First-principles data

When a freestanding sheet of ReSTe (space group #2) (1 layer) is calculated with HSE06+D3, the computed minimum vertical band gap is 1.681 eV.
We ran HISS on the (100) surface of BaMgAg2In (space group I-4m2) (4.5 Å film) and found that its electron work function is 2.8 eV.